Compound; Space group; System; Method; Calculated electronic band gap [eV]
NbTaZr2N4; Pmm2, no. 25; +1% biaxial strain in the (001) plane; LDA (VWN); 0.00